[r2SCAN meta-GGA] Mn4Ni15Zn (space group P4/mmm): manganese 3d occupation number per atom = 5.7, centroid of the occupied Mn 3d PDOS (E_F = 0) = -2.50 eV, nickel 3d occupation number per atom = 8.8, centroid of the occupied Ni 3d PDOS (E_F = 0) = -2.05 eV, zinc 3d occupation number per atom = 10, centroid of the occupied Zn 3d PDOS (E_F = 0) = -7.25 eV
[r2SCAN meta-GGA] Tl2RuCl2F4 (space group P-1, #2): chlorine 3p occupation number per atom = 5.3, barycentre of the filled part of the Cl 3p band referenced to the valence band edge E_v = -3.04 eV, fluorine 2p occupation number per atom = 5.5, barycentre of the filled part of the F 2p band referenced to the valence band edge E_v = -4.78 eV
[r²SCAN+U] MgNiSnO(PO4)2 (space group Pnma): phosphorus 3p occupation number per atom = 1.0, barycentre of the filled part of the P 3p band referenced to the valence band edge E_v = -5.90 eV, oxygen 2p occupation number per atom = 5.1, barycentre of the filled part of the O 2p band referenced to the valence band edge E_v = -3.55 eV
[r2SCAN meta-GGA] CeNi4Al (space group Cmmm, #65): aluminum 3p occupation number per atom = 2.4, centroid of the occupied Al 3p PDOS (E_F = 0) = -3.38 eV
[r2SCAN meta-GGA] ZrPtGa (space group P-62c, #190): gallium 4p occupation number per atom = 2.4, centroid of the occupied Ga 4p PDOS (E_F = 0) = -3.22 eV
[r²SCAN+rVV10] Hg2CdS3 (space group Cmc21): mercury 5d occupation number per atom = 10, barycentre of the filled part of the Hg 5d band referenced to the valence band edge E_v = -6.34 eV, cadmium 4d occupation number per atom = 10, barycentre of the filled part of the Cd 4d band referenced to the valence band edge E_v = -7.95 eV, sulfur 3p occupation number per atom = 5.1, barycentre of the filled part of the S 3p band referenced to the valence band edge E_v = -2.51 eV
[r²SCAN+rVV10] C7H8N2O3 (space group Pnma, #62): nitrogen 2p occupation number per atom = 2.9, barycentre of the filled part of the N 2p band referenced to the valence band edge E_v = -7.10 eV
[r²SCAN+rVV10] HgAsS2 (space group C2, #5): mercury 5d occupation number per atom = 9.9, barycentre of the filled part of the Hg 5d band referenced to the valence band edge E_v = -6.68 eV, arsenic 4s occupation number per atom = 1.8, barycentre of the filled part of the As 4s band referenced to the valence band edge E_v = -10.39 eV, arsenic 4p occupation number per atom = 2.9, sulfur 3p occupation number per atom = 4.7
[r2SCAN meta-GGA] BaZr2F11 (space group Ibam, #72): barium 5p occupation number per atom = 5.9, centroid of the occupied Ba 5p PDOS (E_F = 0) = -7.83 eV, zirconium 4d occupation number per atom = 1.4, centroid of the occupied Zr 4d PDOS (E_F = 0) = -2.64 eV, fluorine 2p occupation number per atom = 5.6, centroid of the occupied F 2p PDOS (E_F = 0) = -1.40 eV
[r2SCAN meta-GGA] BaAuSn2 (space group C2/c, #15): tin 5p occupation number per atom = 3.1, centroid of the occupied Sn 5p PDOS (E_F = 0) = -2.51 eV
[r²SCAN+rVV10] PdSe8Cl2 (space group Pbca, #61): palladium 4d occupation number per atom = 8.9, barycentre of the filled part of the Pd 4d band referenced to the valence band edge E_v = -2.11 eV, selenium 4p occupation number per atom = 4.0, barycentre of the filled part of the Se 4p band referenced to the valence band edge E_v = -2.99 eV, chlorine 3p occupation number per atom = 5.5, barycentre of the filled part of the Cl 3p band referenced to the valence band edge E_v = -2.55 eV
[r2SCAN meta-GGA] NiPdSb (space group P4/nmm, #129): antimony 5p occupation number per atom = 3.4, centroid of the occupied Sb 5p PDOS (E_F = 0) = -4.38 eV
[r2SCAN meta-GGA] In3HfF7 (space group Cm): indium 5s occupation number per atom = 1.7, barycentre of the filled part of the In 5s band referenced to the valence band edge E_v = -1.71 eV, indium 5p occupation number per atom = 0.5, barycentre of the filled part of the In 5p band referenced to the valence band edge E_v = -3.45 eV, hafnium 5d occupation number per atom = 1.5, barycentre of the filled part of the Hf 5d band referenced to the valence band edge E_v = -5.88 eV
[r2SCAN meta-GGA] Pd12Ag3Sb (space group P4/mmm, #123): antimony 5p occupation number per atom = 3.0, centroid of the occupied Sb 5p PDOS (E_F = 0) = -4.93 eV
[r2SCAN meta-GGA] Cu2AsS3 (space group Cc, #9): copper 3d occupation number per atom = 9.6, centroid of the occupied Cu 3d PDOS (E_F = 0) = -2.20 eV, arsenic 4s occupation number per atom = 1.8, centroid of the occupied As 4s PDOS (E_F = 0) = -10.79 eV, arsenic 4p occupation number per atom = 2.7, sulfur 3p occupation number per atom = 4.7
[r2SCAN meta-GGA] ZrIrIn (space group Pnma): zirconium 4d occupation number per atom = 2.9, centroid of the occupied Zr 4d PDOS (E_F = 0) = -2.60 eV, iridium 5d occupation number per atom = 8.0, centroid of the occupied Ir 5d PDOS (E_F = 0) = -3.02 eV, indium 5s occupation number per atom = 1.1, centroid of the occupied In 5s PDOS (E_F = 0) = -6.56 eV
[r2SCAN meta-GGA] Sr2Pd3Cu (space group P63/mmc): palladium 4d occupation number per atom = 9.6, centroid of the occupied Pd 4d PDOS (E_F = 0) = -2.76 eV, copper 3d occupation number per atom = 9.8, centroid of the occupied Cu 3d PDOS (E_F = 0) = -2.56 eV
[r2SCAN meta-GGA] PrNiSb2 (space group P4/nmm, #129): antimony 5p occupation number per atom = 3.5, centroid of the occupied Sb 5p PDOS (E_F = 0) = -3.11 eV
[r²SCAN+rVV10] ZnC2O4N4H6 (space group Pc, #7): zinc 3d occupation number per atom = 10, barycentre of the filled part of the Zn 3d band referenced to the valence band edge E_v = -4.37 eV, carbon 2p occupation number per atom = 1.5, barycentre of the filled part of the C 2p band referenced to the valence band edge E_v = -6.08 eV, oxygen 2p occupation number per atom = 4.8, barycentre of the filled part of the O 2p band referenced to the valence band edge E_v = -3.26 eV
[r2SCAN meta-GGA] AcMgPtZn2 (space group Imm2, #44): zinc 3d occupation number per atom = 10, centroid of the occupied Zn 3d PDOS (E_F = 0) = -7.41 eV
[r2SCAN meta-GGA] Pd7SnBi2P2 (space group I4/mmm, #139): bismuth 6s occupation number per atom = 1.8, centroid of the occupied Bi 6s PDOS (E_F = 0) = -10.91 eV, bismuth 6p occupation number per atom = 3.0, centroid of the occupied Bi 6p PDOS (E_F = 0) = -3.06 eV, phosphorus 3p occupation number per atom = 3.5, centroid of the occupied P 3p PDOS (E_F = 0) = -4.19 eV
[r2SCAN meta-GGA] Ta2NbSb (space group P42/mmc, #131): tantalum 5d occupation number per atom = 4.2, centroid of the occupied Ta 5d PDOS (E_F = 0) = -2.08 eV, niobium 4d occupation number per atom = 4.4, centroid of the occupied Nb 4d PDOS (E_F = 0) = -2.02 eV, antimony 5s occupation number per atom = 1.3, centroid of the occupied Sb 5s PDOS (E_F = 0) = -10.95 eV
[r2SCAN meta-GGA] Cs2KNp3O12 (space group R-3m, #166): neptunium 5f occupation number per atom = 3.5, barycentre of the filled part of the Np 5f band referenced to the valence band edge E_v = -2.21 eV, oxygen 2p occupation number per atom = 4.4, barycentre of the filled part of the O 2p band referenced to the valence band edge E_v = -2.35 eV
[r2SCAN meta-GGA] NaBiCd2F8 (space group I4/mmm): bismuth 6s occupation number per atom = 1.9, barycentre of the filled part of the Bi 6s band referenced to the valence band edge E_v = -6.99 eV, bismuth 6p occupation number per atom = 0.9, barycentre of the filled part of the Bi 6p band referenced to the valence band edge E_v = -3.74 eV, cadmium 4d occupation number per atom = 10, barycentre of the filled part of the Cd 4d band referenced to the valence band edge E_v = -5.60 eV
[r2SCAN meta-GGA] ZnAlON (space group Pmc21): zinc 3d occupation number per atom = 10, barycentre of the filled part of the Zn 3d band referenced to the valence band edge E_v = -5.80 eV, aluminum 3p occupation number per atom = 0.8, barycentre of the filled part of the Al 3p band referenced to the valence band edge E_v = -4.92 eV, oxygen 2p occupation number per atom = 5.2, barycentre of the filled part of the O 2p band referenced to the valence band edge E_v = -5.09 eV
[r2SCAN meta-GGA] Fe2CoSn (space group F-43m, #216): iron 3d occupation number per atom = 6.8, centroid of the occupied Fe 3d PDOS (E_F = 0) = -2.61 eV, cobalt 3d occupation number per atom = 8.0, centroid of the occupied Co 3d PDOS (E_F = 0) = -2.17 eV, tin 5s occupation number per atom = 1.4, centroid of the occupied Sn 5s PDOS (E_F = 0) = -8.91 eV
[r2SCAN meta-GGA] YRhBi (space group P-62m): yttrium 4d occupation number per atom = 2.0, centroid of the occupied Y 4d PDOS (E_F = 0) = -2.59 eV, rhodium 4d occupation number per atom = 8.5, centroid of the occupied Rh 4d PDOS (E_F = 0) = -2.38 eV, bismuth 6s occupation number per atom = 1.6, centroid of the occupied Bi 6s PDOS (E_F = 0) = -11.70 eV
[r2SCAN meta-GGA] Hf7Co2Sn2 (space group Imm2, #44): hafnium 5d occupation number per atom = 3.0, centroid of the occupied Hf 5d PDOS (E_F = 0) = -1.94 eV, cobalt 3d occupation number per atom = 7.9, centroid of the occupied Co 3d PDOS (E_F = 0) = -2.24 eV, tin 5s occupation number per atom = 1.4, centroid of the occupied Sn 5s PDOS (E_F = 0) = -7.72 eV
[r²SCAN+rVV10] RbAuSe2 (space group P4/mbm, #127): rubidium 4p occupation number per atom = 6.0, barycentre of the filled part of the Rb 4p band referenced to the valence band edge E_v = -10.50 eV, gold 5d occupation number per atom = 9.2, barycentre of the filled part of the Au 5d band referenced to the valence band edge E_v = -4.20 eV, selenium 4p occupation number per atom = 4.7, barycentre of the filled part of the Se 4p band referenced to the valence band edge E_v = -1.98 eV
[r2SCAN meta-GGA] Sc2Ti4Al3C3 (space group C2/c, #15): scandium 3d occupation number per atom = 1.7, centroid of the occupied Sc 3d PDOS (E_F = 0) = -2.13 eV, titanium 3d occupation number per atom = 2.8, centroid of the occupied Ti 3d PDOS (E_F = 0) = -2.23 eV, aluminum 3p occupation number per atom = 2.5, centroid of the occupied Al 3p PDOS (E_F = 0) = -2.67 eV
[r2SCAN meta-GGA] K3Mg2US6 (space group C2/m, #12): potassium 3p occupation number per atom = 6.0, barycentre of the filled part of the K 3p band referenced to the valence band edge E_v = -13.36 eV, uranium 6d occupation number per atom = 2.6, uranium 5f occupation number per atom = 2.8, barycentre of the filled part of the U 5f band referenced to the valence band edge E_v = -0.83 eV, sulfur 3p occupation number per atom = 5.0
[r2SCAN meta-GGA] TiIr2Pt (space group P4/mmm): titanium 3d occupation number per atom = 2.8, centroid of the occupied Ti 3d PDOS (E_F = 0) = -2.88 eV, iridium 5d occupation number per atom = 7.9, centroid of the occupied Ir 5d PDOS (E_F = 0) = -3.35 eV, platinum 5d occupation number per atom = 8.8, centroid of the occupied Pt 5d PDOS (E_F = 0) = -4.39 eV